First-principles data

According to HSE06 on r2SCAN geometries, a Ga atom (bonded to 5 O; to 4 O without the defect; 2.51 Å from the defect) at interstitial H (charge +1; as a hydroxyl; nearest metals Ga at 2.5 Å, Ga at 2.5 Å, Zn at 2.9 Å, In at 3.0 Å and In at 4.0 Å) in amorphous indium gallium zinc oxide with an atomic ratio of In:Ga:Zn = 1:2:1 (remark: such values missed their lab check; a learned potential made the glass; includes a lasting rearrangement of the glass; the sign means little, as η is near 1) has a gallium-71 quadrupolar coupling C_Q of 21.1 MHz.
At the rev-vdW-DF2 level, inward diffusion of N at the Si-terminated PtSi(011) surface (axes b < a < c, 1.3 N atoms/nm², from its most stable site on the surface to that up to 2.37 Å deep) (remark: not checked against measurements; metastable, as a structure with a displaced host atom lies lower; the saddle leads to a state with a displaced host atom; not the effective barrier, as the route passes a lower minimum that would trap the atom) shows a saddle-point energy relative to the initial site, ZPE not included of 1.19 eV.
According to r2SCAN ΔSCF, the (Be_Si–Ti_Si) defect complex in 4H-silicon carbide (4H polytype, charge -2, on the Si site with 4 C at 1.89 to 1.90 Å and the Si site with 4 C at 1.88 to 1.89 Å, atom: Be with 4 C at 1.88 to 1.92 Å, part of the defect) (remark: such values missed their lab check, which had only other elements) has a Be 1s core-level shift with respect to Be_Si in the -2 charge state of 0.16 eV.
According to DFT-HSE06, a Ge atom (bonded to 2 Si at 2.40 to 2.41 Å and 1 Ge at 2.58 Å; 2.0 Å from the defect's centre; 8.1 Å into the Si0.75Ge0.25 from the other interface) at a Si vacancy (charge 0; 8.9 Å into the Si0.75Ge0.25 from the interface) in a stack of SiO2 on Si0.75Ge0.25(001) strained to Si (remark: one small model of the interface; the alloy is an ordered stand-in) has an IAO-derived net atomic charge q(Ge) in the ground state of -0.04 e.
According to HSE06 on r2SCAN geometries, an O atom (bonded to 2 In and 1 Zn; to 1 In, 1 Ga and 1 Zn without the defect; 2.52 Å from the defect) at an O vacancy with one H 2.7 Å away (charge -1; as H on metal; the missing O was bonded to 1 In, 1 Ga and 1 Zn; the metals nearest to the vacant site are Zn at 1.8 Å, In at 1.8 Å, In at 2.8 Å, In at 2.9 Å and Ga at 3.1 Å) in amorphous indium gallium zinc oxide with an atomic ratio of In:Ga:Zn = 4:2:3 (remark: such values missed their lab check; a learned potential made the glass; metals trap two of the electrons, and in HSE06 such forms are almost never as stable as charge +1) has a ¹⁷O C_Q of 1.79 MHz.
According to DFT-PBEsol, the band of the symmetric C-H stretch of CH3 bonded to C (2 modes per cell) at the reacting site after the step SiH3(NiPr2) → SiH3* + NiPr2* on clean Ru(0001) (cell covering 1.0 square nanometres) (remark: such values missed their lab check in r2SCAN+rVV10; the product may have lower forms) has a harmonic vibrational frequency (intensity-weighted average) of 2955 cm⁻¹.
At the harmonic transition-state theory on rev-vdW-DF2 level, MoOCl3* → MoOCl2* + Cl* on Mo(110) precovered with 14.3 Zn/nm² (1.12 nm² of surface per periodic cell) (remark: this method missed its lab check on clean surfaces' barriers; may be too fast, as any rise to the separated fragments isn't counted) shows a log10 of the forward rate constant in s⁻¹ at 200 °C of 10.4, a log10 of the forward rate constant in s⁻¹ at 300 °C of 10.8, a log10 of the forward rate constant in s⁻¹ at 400 °C of 11.1 and a log10 of the reactive sticking coefficient at 300 °C of 0.0.
According to HSE06-D3(BJ)//r2SCAN+rVV10 with a ωB97M-V cluster correction, the etch step (*O)3SiH + HF(g) + H2O(g) → (*O)2SiHF + *OH + H2O(g) (HF breaking the Si-O back bond, with H2O as the proton's relay) on α-cristobalite SiO2(101) with 4.9 Si-H per nm² (1.63 nm² cell) (remark: r2SCAN+rVV10 missed its lab check on barriers; a better way to the gas may need less) has an overall energy barrier (largest increase from any state to a subsequent one, including desorption) of 0.96 eV.
At the DFT-HSE06 level, the Hf_C defect in cubic diamond (carbon) (most stable configuration of each charge state) shows a hydrostatic strain-induced shift in formation energy for charge state q = 0 at ΔV/V = -1.5% of 697 meV, a hydrostatic strain-induced shift in formation energy for charge state q = 0 at ΔV/V = +1.5% of -682 meV, a formation energy shift for q = 0 under -2% in-plane biaxial strain on (001), energetically preferred orientation of 1626 meV, a formation energy shift for q = 0 under +2% in-plane biaxial strain on (001), energetically preferred orientation of -1610 meV, a formation energy at -1% strain under [110] uniaxial stress relative to the unstrained crystal, charge state 0, energetically most favourable orientation of 272 meV and a formation energy at +1% strain under [110] uniaxial stress relative to the unstrained crystal, charge state 0, energetically most favourable orientation of -522 meV.
At the HSE06 at r2SCAN's lattice level, the (V_S–H_i) defect complex in zinc-blende ZnS (charge -1, C2v symmetry, local vibrational mode: the highest of 3, an asymmetric Zn-H-Zn stretch) (remark: the cell may be too small; rough, as the stretch pulls hard on its neighbours) shows a harmonic mode frequency ω (64-site supercell, Brillouin zone sampled at one point) of 1561 cm⁻¹.
At the r2SCAN with a full core hole level, an O atom (neighbours In at 2.22 Å (which has 5 O), In at 2.24 Å (5 O), Ga at 2.24 Å (5 O), In at 2.30 Å (5 O); 2.42 Å from the defect) at an O vacancy (charge +2; the missing O was bonded to 2 In and 1 Ga; nearest metals In at 1.9 Å, In at 2.3 Å, Ga at 2.6 Å, Ga at 3.1 Å and In at 3.2 Å) in In-Ga-O in the amorphous phase (In:Ga at. ratio 1:1) (1 eV broadening, energies calibrated against the measured ZnO peak) (remark: not checked against measurements; a learned potential made the glass) shows an O K-edge absorption intensity at the top of peak 1 of 2 (as a cross section) of 1.27 Mb and a cross section at the 2nd of 2 maxima in the O K-edge NEXAFS of 0.90 Mb.
According to harmonic transition-state theory on optB88-vdW//rev-vdW-DF2, the reaction Ni(CH2CHCH2)(Cp)* → Ni(Cp)* + CH2CHCH2* on Si-terminated NiSi2(111) precovered with 7.8 Cl per nm² (1.15 nm² of surface per periodic cell) (remark: the same calculation in rev-vdW-DF2 missed its lab check on clean surfaces' barriers; the surface itself rearranges; the layer rearranges into a higher form than its reference, and a lower one may exist; may be too fast, as any rise to the separated fragments isn't counted) has a log10 of the forward rate constant in s⁻¹ at 200 °C of -6.2, a log10 of the forward rate constant in s⁻¹ at 300 °C of -3.0, a log10 of the forward rate constant in s⁻¹ at 400 °C of -0.7 and a log10 of the reactive sticking probability at 300 °C, assuming no blocking by the layer of -13.0.
According to DFT-HSE06, the Os_Sn defect in tetragonal rutile tin dioxide (most stable configuration of each charge state) (remark: the supercell may bias an open shell's anisotropy; not checked against measurements) has a slope of the defect formation energy versus biaxial strain in the (001) plane (tensile positive) for charge state 0 of 86 meV/% and a formation energy change per unit tensile strain under [100] uniaxial stress, defect charge 0 of 18 meV/%.
According to rev-vdW-DF2, gaseous Hf2(thd)2(OiPr)6 (from the crystal with space group P-1, 1 formula unit per primitive cell, an ordered model of a disordered crystal) has a net dipole moment of 0.66 D, a minimum harmonic wave number of 18 cm⁻¹, a mean Hf–O bond distance of 2.084 Å and a ⟨d(Hf–Hf)⟩ for bridged pairs of 3.454 Å.
According to PBE0-D3(BJ)//ωB97X-D3(BJ), the gas-phase dissociative ionization e⁻ + NbCl4(OtBu) → NbCl3(OtBu) + Cl⁺ + 2 e⁻ (remark: not checked against measurements) has a thermodynamic threshold (T = 0 K) of 16.18 eV.
According to r2SCAN+rVV10, the ligand transfer F* + CCl4 → Cl* + CFCl3, which hands Cl to a top Zn atom (originally bonded to 5 F) on (110) ZnF2 (simulation cell with a 1.65 nm² cross-section parallel to the surface) (remark: this method missed its lab check on barriers; the saddle may be that of another motion) has an E(TS) − E(adsorbed state) of 1.01 eV, an E_TS relative to the separated reactants of 0.20 eV, a reverse activation energy from the adsorbed products of 1.51 eV and an overall barrier including desorption (largest rise from any state to a later one) of 1.01 eV.
According to r2SCAN+rVV10//rev-vdW-DF2, the reaction SiH4* + I* → SiH3* + HI* on Mo/Si-terminated tetragonal MoSi2(110) (remark: the same calculation in rev-vdW-DF2 missed its lab check) has a transition-state energy relative to the separately adsorbed reactants of 1.74 eV.
According to ωB97X-D3(BJ), the reactant complex of the gas-phase ligand exchange In(C2H5)2(CH3) + Zn(C2H5)2 → In(C2H5)3 + Zn(C2H5)(CH3) (singlet) has an In–C distance (bond broken in the reaction) of 2.17 Å, a Mayer bond order of the In–C bond broken in the reaction of 1.01, a Zn–C distance (bond broken in the reaction) of 1.99 Å, a Mayer bond order of the Zn–C bond broken in the reaction of 0.92, an indium–carbon distance for the bond that the reaction forms of 2.80 Å and an In-C MBO (bond formed on reaction) of 0.08.
According to DFT-r2SCAN, an O atom (bonded to 1 Ga and 3 Zn; 3.09 Å from the defect) at an O vacancy holding two H (charge +2; as one H on metal and a hydroxyl; the missing O was bonded to 1 In, 1 Ga and 2 Zn; nearest metals Ga at 1.9 Å, Zn at 2.0 Å, In at 2.6 Å, Ga at 3.3 Å and Zn at 3.5 Å) in amorphous In-Ga-Zn oxide (In:Ga:Zn = 1:1:4) (remark: not checked against measurements; a learned potential made the glass; the structure isn't a minimum in HSE06; without the cell's charged background, about 0.2 eV higher per unit of positive charge; with the core hole its sign may differ) has an initial-state O 1s core-level binding energy shift relative to the O average in the defect-free film of 0.73 eV and an initial-state O 1s core-level binding energy shift relative to the same atom in the defect-free structure of 0.41 eV.
At the r2SCAN with half a core hole level, an O atom (neighbours In at 2.01 Å (which has 5 O), In at 2.12 Å (4 O), In at 2.15 Å (6 O); 3.02 Å from the defect) at an O vacancy (charge 0; the missing O was bonded to 3 In and 1 Ga; nearest metals In at 1.8 Å, Ga at 1.9 Å, In at 2.6 Å, In at 3.4 Å and In at 3.6 Å) in amorphous indium gallium zinc oxide with an atomic ratio of In:Ga:Zn = 2:1:1 (1 eV broadening, energies calibrated against the measured ZnO peak) (remark: such values missed their lab check; a learned potential made the glass) shows an O K-edge absorption onset at a cross section of 0.25 Mb of 530.92 eV, a centroid energy of the O K-edge absorption spectrum between 528 and 548 eV of 538.02 eV, an oxygen K-edge absorption peak energy (1st of 2 peaks) of 533.0 eV and an O K-edge NEXAFS peak energy (2nd peak out of 2) of 538.5 eV.
At the HSE06 on r2SCAN geometries level, an O atom (neighbours Ga at 1.81 Å (which has 4 O), Zn at 1.99 Å (4 O), In at 2.26 Å (5 O); 2.53 Å from the defect) at an O vacancy holding two H (charge 0; as two H on metals; the missing O was bonded to 1 In, 1 Ga and 1 Zn; nearest metals Zn at 2.1 Å, Ga at 2.2 Å, In at 2.6 Å, Ga at 2.8 Å and Zn at 3.1 Å) in amorphous indium gallium zinc oxide with an atomic ratio of In:Ga:Zn = 1:4:1 (remark: such values missed their lab check; a learned potential made the glass) shows a ¹⁷O C_Q of 4.05 MHz and an electric field gradient asymmetry parameter of 0.57.
At the HSE06 + transition-state theory with a kT/h prefactor level, a single O vacancy in the near-interface region of an amorphous Al2O3/(-201)-oriented β-Ga2O3 structure (0.7 Å into the amorphous Al2O3 from interface 2, total charge +2, reaction: H in the O vacancy + H on a nearby anion → the vacancy + H2) (remark: one path at one site in one model; the reactants have a lower arrangement; not checked against measurements) shows a log10 k_f (k_f in s⁻¹, ZPE-corrected) at 125 °C of 7.1 and a log10 k_f (k_f in s⁻¹, ZPE-corrected) at 400 °C of 9.7.
At the r2SCAN+rVV10//rev-vdW-DF2 level, scission of a ring bond in cyclo[CCCHCH(O)CH]*, yielding CHCCCHCHO*, on Rh(100) (remark: not checked against measurements) shows a ΔE_rxn (species adsorbed separately) of -0.70 eV.
At the harmonic transition-state theory on RPBE//rev-vdW-DF2 level, the reaction CpH* → (Cp)* + H* on Al/Cu-terminated η2-CuAl(001) (axes b < c < a) shows a log10 of the forward rate constant in s⁻¹ at 200 °C of 6.2, a log10 of the forward rate constant in s⁻¹ at 300 °C of 7.5, a log10 of the forward rate constant in s⁻¹ at 400 °C of 8.4, a log10 of the reverse reaction rate per site in s⁻¹ at unit coverages and 300 °C of 6.5 and a log10 of the reactive sticking coefficient at 300 °C of -5.4.
According to HISS, a regular Ge-Ge bond near the nitrogen-incorporated GeO2/Ge(001) interface (in the germanium, 1.1 Å away from interface 2) (remark: one site in one model; one charge is only metastable; the same calculation in HSE06 missed its lab check) has an E_t − E_v (+2/0), Ge of -0.53 eV.
According to DFT-PBEsol, the band of the rock of CH3 bonded to Si (the highest in wavenumber of 3 such; 3 modes per cell) at the reacting site after the step N-H* + SiMe3(NMe2) → N-SiMe3* + HNMe2 on β-Si3N4(10-10) with 4.5 NH2/nm² and 4.5 NH/nm² (cell covering 1.3 square nanometres) (remark: such values missed their lab check in r2SCAN+rVV10; the product may have lower forms) has a harmonic vibrational frequency (intensity-weighted average) of 827 cm⁻¹.
At the r2SCAN+rVV10 level, the band of the C-C stretch of CH3 bonded to C (mixed with the rock of CH3 bonded to C; the higher in wavenumber of 2 such; one mode per cell) at the reacting site after the step Si-H* + Ru(EtCp)(dmpd) → Si-Ru(EtCp)* + Hdmpd (dmpd = 2,4-dimethylpentadienyl) on Si(100)-(2×1)-H phase with all dimers doubly occupied as H–Si–Si–H (cell covering 1.2 square nanometres) (remark: the product may have lower forms) shows a harmonic vibrational wavenumber ν̃ of 1073 cm⁻¹.
According to r2SCAN+rVV10//rev-vdW-DF2, the reaction Si2H6* → SiH3SiH2* + H* on Si-terminated CoSi2(111) precovered with 2.7 Me-amd per nm² (1.49 nm² cell, Me-amd: N,N'-dimethylacetamidinate) (remark: not checked against measurements; the layer rearranges into a lower form than its reference; the layer rearranges into a higher form than its reference, and a lower one may exist; the layer has a lower arrangement that the search missed) has a ΔE_rxn (species adsorbed separately) of -0.65 eV.
At the PBEsol on rescaled r2SCAN geometries level, an extra F atom in amorphous Ti42Si8N50 (in one cell, at the most stable site, with nearby atoms Si 1.69, Ti 2.29, N 2.55 Å away, without zero-point energy) (remark: not checked against measurements; a most stable site has a host atom moved to another place, and a lower one may have been missed; a learned potential made the glass) shows a lowest site solution energy per atom referenced to gaseous F2 of -4.38 eV.
According to rev-vdW-DF2 on r2SCAN+rVV10 geometries, one Kr atom in amorphous TiSi2O6 (at one cell's bottleneck, in a ring of 4 Ti, 4 Si and 8 O atoms, centred 1.81 Å from the nearest atom of the undisturbed glass, closest contact Kr to O 2.78 Å) (remark: not checked against measurements; a learned potential made the glass; bonds of the glass change) has a permeation barrier (highest point on the lowest-barrier path through the glass, relative to the free gas) of 2.06 eV and an energy barrier for diffusion along the easiest path through the glass (highest point minus lowest-energy site) of 2.32 eV.
At the DFT-r2SCAN level, an extra In atom in amorphous ZrB2 (relaxed from the largest voids, mean over sites) (remark: not checked against measurements; a learned potential made the glass) shows a solution energy referenced to bulk In of 1.91 eV.
According to LAK, N on O's site in a stack of amorphous HfO2 between Pt(111) electrodes (8.9 Å from the electrode's outer plane at interface 1, in the amorphous HfO2, at a site bonded to 4 Hf, 9.9×10¹³ per cm²) (remark: one site in one model; includes a false magnetism of the electrode) has a defect charge state with E_F aligned to the electrode Fermi level of -1 e, a ΔN_Bader of the electrode due to the defect (positive for electrons gained) of -0.43 and a Bader partial charge of N of -1.80 e.